Calculated properties

| Compound | Case | Functional | Remark | Isotropic Mo-95 hyperfine coupling of the atom with the most spin (charge state 0) [MHz] |
|---|---|---|---|---|
| Mo on Si's site near the interface of amorphous SiO2 on monolayer MoS2 | 3.1 Å into the amorphous SiO2 from interface 2, at a site bonded to 4 O | HSE06+D3(BJ) | one site in one model; this method missed its lab check | 96.0 |